DFT results

When interstitial H (charge +1) in amorphous indium gallium oxide with an atomic In:Ga ratio of 1:1 is calculated with DFT (r2SCAN) (remark: not checked against measurements; a learned potential made the glass; without the cell's charged background, about 0.2 eV higher per unit of positive charge; with the core hole its sign may differ; some sites include a lasting rearrangement of the glass), the initial-state ΔEB(O 1s) (mean for non-hydroxyl O within 4 Å of the defect, referenced to the same atoms in the defect-free cell, averaged over 32 sites) is 0.12 eV, the ΔBE(O 1s) (initial state, with defect minus without for the same atoms, mean over non-OH O at r ≤ 4 Å from the defect, min over 32 sites) is -0.04 eV and the initial-state O 1s core-electron binding energy shift (ΔCEBE) from the same atoms in the defect-free host, averaged over non-hydroxyl O within 4 Å of the defect, maximum of 32 sites sampled is 0.27 eV. When the •Ga≡N3 defect near the interface of SiO₂ on polar-face GaN (0.7 Å into the GaN from interface 1, the Ga face, (0001), of GaN against SiO2, total charge 0, reaction: among the atoms of Ga-F + H2O, a step that breaks Ga-F, Ga-O and Ga-O and forms Ga-O, Ga-O and Ga-F) is calculated with hybrid DFT (HSE06) (remark: one path at one site in one model; not checked against measurements), the total-energy change from initial to final state is -1.47 eV. When SiH₃Cl* → SiH₃* + Cl* on Si-terminated NbSi₂(10-12) with 13.7 Si/nm² preadsorbed (1.53 nm² cell) is calculated with r²SCAN+rVV10//rev-vdW-DF2 (remark: the same calculation in rev-vdW-DF2 missed its lab check on clean surfaces' barriers; the layer has a lower arrangement that the search missed; it binds differently on the clean surface), the change in transition-state energy from the clean surface, with both energies relative to the gas is 1.10 eV. We ran DFT (r2SCAN) on the oxygen vacancy with an added fluorine atom near the interface of orthorhombic Hf₀.₅Zr₀.₅O₂(100) deposited on amorphous Al₂O₃ (0.7 Å into the amorphous Al2O3 from interface 1) (remark: one site in one model; a lower structure may be missing; not checked against measurements) and found that its ΔEr of passivation by F₂ gas (ΔEr < 0 exothermic), EF = midgap of orthorhombic Hf₀.₅Zr₀.₅O₂ is -4.86 eV and its passivation reaction energy (negative if exothermic) from HF, releasing 1/2 H2 (Fermi level at mid-gap of orthorhombic Hf0.5Zr0.5O2) is -2.04 eV. When an O atom (bonded to 2 In, 1 Ga and 1 Zn; to 1 In, 1 Ga and 1 Zn without the defect; 2.54 Å from the defect) at an O vacancy holding two H (charge 0; as two H on metals; the missing O was bonded to 1 In and 2 Zn; nearest metals Zn at 2.0 Å, In at 2.0 Å, Zn at 2.3 Å, In at 3.2 Å and Ga at 3.5 Å) in amorphous In-Ga-Zn oxide (In:Ga:Zn = 3:1:2) is calculated with HSE06 on r²SCAN geometries (remark: such values missed their lab check; a learned potential made the glass), the ¹⁷O NMR quadrupolar coupling parameter C_Q is 3.97 MHz. We ran B2GP-PLYP-D3(BJ)//ωB97X-D3(BJ) on gaseous Pt(OH)(hfac) (name: (hexafluoroacetylacetonato)(hydroxo)platinum) (remark: not checked against measurements) and found that its vertical ionization energy is 9.44 eV, its AIE is 8.81 eV, its vertical electron affinity (VEA) is 2.14 eV, its EA (adiabatic) is 2.62 eV and its E(neutral) − E(anion) at the anion's equilibrium geometry is 3.48 eV. We ran r²SCAN+rVV10//rev-vdW-DF2 on the reaction Al(iPr-amd)Cl2* → AlCl2* + iPr-amd* on Al/Cu-terminated θ-CuAl2(101) (iPr-amd: N,N'-diisopropylacetamidinate) (remark: this method puts whole depositions too far uphill) and found that its ΔE of reaction with adsorbates at infinite separation is 0.30 eV. We ran HSE06 on r²SCAN geometries on an O atom (bonded to 4 In; 3.47 Å from the defect) at an O vacancy holding one H (charge -1; as H on metal; the missing O was bonded to 3 In and 1 Ga; nearest metals In at 2.1 Å, In at 2.2 Å, Ga at 2.5 Å, In at 2.7 Å and In at 3.6 Å) in amorphous indium gallium oxide with an atomic In:Ga ratio of 3:1 (remark: such values missed their lab check; a learned potential made the glass; it may ionize in a larger cell; metals trap two of the electrons, and in HSE06 such forms are almost never as stable as charge +1) and found that its ¹⁷O NMR quadrupolar coupling parameter C_Q is -1.08 MHz. When C_Se in zincblende ZnSe (charge -2, no free-carrier scattering, 1e20 defects/cm³) is calculated with PBEsol (partly with r²SCAN force constants) + T-matrix and Boltzmann transport (remark: the same calculation in r2SCAN missed its lab check on dopants that give free carriers), the κ_lat at 300 K with the defects modeled as pure mass disorder is 16.7 W m-1 K-1. We ran r²SCAN+rVV10//rev-vdW-DF2 on CH₃NH₂(ads) → CH₃NH(ads) + H(ads) on the Pt(111) surface (remark: the same calculation in rev-vdW-DF2 missed its lab check) and found that its activation barrier relative to the adsorbed reactant is 1.37 eV and its transition-state energy referenced to the vapor-phase reactant is -0.28 eV. We ran DFT (r2SCAN) on a complex of one oxygen vacancy and one added hydrogen atom near the boundary between an amorphous Al₂O₃ film and bixbyite-phase In₂O₃(001) (5.2 Å into the amorphous Al2O3 from interface 1) (remark: one site in one model; the defect moves or rebonds away from this site; a lower structure may be missing; the passivant doesn't stay bonded at the defect; includes a wider rearrangement of the stack; not checked against measurements) and found that its ΔEr (exothermic if negative) for passivation with H₂ molecules as the atom source or sink, at εF = midgap of In₂O₃ (bixbyite) is -1.78 eV. When the dissociation of adsorbed CH₃CH₂OH into adsorbed CH₃CHOH and H on CH₂CHCH₂-precovered Mo(110) (2.7 CH₂CHCH₂ per nm²) (1.12 nm² cell) is calculated with rev-vdW-DF2 (remark: this method missed its lab check on clean surfaces' barriers; any barrier to entering the layer is left out), the transition-state energy referenced to the vapor-phase reactant is 0.00 eV. When interstitial oxygen in amorphous gallium zinc oxide (Ga:Zn = 5:1) (mean over sites, Fermi level at the conduction band minimum, against ½O2) is calculated with HSE06 (relaxed in HSE06) (remark: a learned potential made the glass; not checked against measurements, and a related check on crystals missed), the E_f (q = 0) is 1.18 eV, the E_f (q = -1) is -0.15 eV and the E_f (q = -2) is -2.24 eV. We ran DFT (r2SCAN) on Cu_Si in RuSi in Pm-3m, cubic (rich limits set by the pure elements or spontaneous vacancies, ignoring other compounds) (remark: not checked against measurements; may not be converged with the cell's size) and found that its solution energy of Cu under Ru-rich conditions, relative to bulk Cu is 0.33 eV and its solution energy of Cu under Si-rich conditions, relative to bulk Cu is 0.60 eV. When a Ga atom (bonded to 4 O; 3.54 Å from the defect) at an O vacancy holding one H (charge +1; as H on metal; the missing O was bonded to 1 Ga and 3 Zn; nearest metals Ga at 1.7 Å, Zn at 2.0 Å, Zn at 2.1 Å, Zn at 2.6 Å and Zn at 3.4 Å) in amorphous In-Ga-Zn oxide (In:Ga:Zn = 1:3:6) is calculated with HSE06 on r²SCAN geometries (remark: such values missed their lab check; a learned potential made the glass), the ⁷¹Ga QCC (C_Q) is 15.0 MHz. When the Langmuir–Hinshelwood step HCOOH* + F* → HCOO* + HF* on the (111) surface of Rh precovered with 9.9 F per nm² (1.01 nm² cell) is calculated with r²SCAN+rVV10//rev-vdW-DF2 (remark: the same calculation in rev-vdW-DF2 missed its lab check on clean surfaces' barriers; an adsorbed state may be short-lived; only an estimate, as no saddle converged; the slab's lower magnetic state isn't used), the reverse barrier referenced to the products adsorbed separately is 1.31 eV. We ran PBE0-D3(BJ)/SMD//B3LYP-D4 with no outer waters on the aqueous complexation of [Zn(H₂O)₆]²⁺ by C₁₀H₈N₂ yielding [Zn(C₁₀H₈N₂)(H₂O)₄]²⁺ + 2 H₂O (ligand, in any protonation state: 2,2′-bipyridine) (remark: the same calculation in ωB97M-V/SMD missed its lab check; the method's mean absolute error on like measurements is 10.0 log units) and found that its base-10 logarithm of the binding constant K at 25 °C is 11.0. When the N_Ge–Al_Ge pair in Ge-I (net spin 1 μB at charge -1 and 0 μB at charge -2) is calculated with DD-r²SCAN (remark: one charge is never the lowest (negative U); the carrier changes its orbital on the way; from an extrapolated curve; such barriers missed their lab check, and real ones can be far lower), the classical barrier for hole capture at charge state -2 (configuration-coordinate diagram) is 0.02 eV. When N on O's site next to Sc on Zr's site in monoclinic ZrO2 in P21/c (charge -1, spin 1/2, on the O site with 4 Zr at a mean 2.21 Å, about C1 symmetry, nucleus: O with 3 Zr at 2.15 to 2.28 Å and 1 Sc at 2.20 Å, 2.69 Å from the atom with the most spin) is calculated with hybrid DFT (HSE06) (remark: this charge is never the stable one), the ¹⁷O HFC principal value Aii (lowest in magnitude) is -7.81 MHz, the intermediate-magnitude principal value of the ¹⁷O hyperfine tensor is -7.97 MHz, the ¹⁷O principal hyperfine coupling constant (largest in magnitude) is -26.7 MHz and the core-polarization contribution to the ¹⁷O isotropic hyperfine coupling constant is 4.91 MHz. When N out-diffusion at the Al/Ir-terminated IrAl(110) surface (the most weakly bound atom of an adsorbed layer of 5.9 N atoms/nm² (3 per cell), with the others left on the surface, from its most stable site 2.15 to 4.3 Å deep to that up to 2.15 Å deep) is calculated with r²SCAN+rVV10 on rescaled rev-vdW-DF2 geometries (remark: not checked against measurements; the layer reconstructs the surface, and other reconstructions may be lower; a whole plane shifted sideways, so it may depend on the slab's size), the overall activation energy (no ZPE) is 1.06 eV. When aqueous [Ti(C6H13NO3)(OH)2] (distorted octahedral, singlet, ligand bound by 2 alcohol O, 1 alcohol OH and 1 amine N, protonated at coordinated alcohol O; ligand, in any protonation state: triethanolamine) is calculated with ωB97M-V/SMD//B3LYP-D4 with no outer waters, the lowest Wiberg bond order from Ti to the ligand's alcohol O is 0.82, the highest Wiberg bond order from Ti to the ligand's alcohol O is 0.83, the Wiberg bond order from titanium to the ligand's alcohol OH is 0.21, the Wiberg bond index between Ti and the amine N of the ligand is 0.30, the min. Ti–O(hydroxo) Wiberg bond order (WBO) is 0.87 and the max. WBI(Ti–OH) is 0.88. When an O atom (bonded to 4 Zn; 3.76 Å from the defect) at an O vacancy holding two H (charge 0; as two H on metals; the missing O was bonded to 1 In and 3 Zn; nearest metals Zn at 1.8 Å, In at 1.8 Å, Zn at 2.2 Å, Zn at 2.7 Å and In at 3.2 Å) in amorphous indium zinc oxide with an atomic In:Zn ratio of 1:2 is calculated with LAK on r²SCAN geometries (remark: such values missed their lab check; a learned potential made the glass), the ¹⁷O NMR quadrupolar coupling parameter C_Q is 1.54 MHz. When an O vacancy with added S near the interface of amorphous SiO2 on amorphous InGaZnO4 (0.3 Å into the amorphous SiO2 from interface 1) is calculated with DFT (r2SCAN) (remark: one site in one model; a metastable level in HSE06; the same calculation in HSE06 missed its lab check), the thermodynamic charge-state transition energy (+1/0) measured from the valence band top of amorphous InGaZnO₄ is 0.28 eV. When Clᵢ in BiSbTe₃ in P2/m, monoclinic (an ordered alloy) is calculated with hybrid DFT (HSE06), the shortest Cl–Te bond length, q = +1 is 2.68 Å and the shortest Cl–Bi bond length, q = -1 is 2.97 Å.